Computed values

With transition-state theory on rev-vdW-DF2//r2SCAN+rVV10, we obtain for tetrakis(dimethylamido)hafnium adsorbed on a full inhibitor layer of p-toluidine (bound by toluidine + OH* → C7H8N* + H2O; 4.2 per nm²) on amorphous HfO2 with 6.7 OH per nm² (1.19 nm² cell, gas at 10 Pa) (remark: not checked against measurements; one patch of a glass that a learned potential made; with estimated vibrations) a log10 of the equilibrium fractional coverage by the intact molecule, ignoring reactions (250 °C) of -10.4.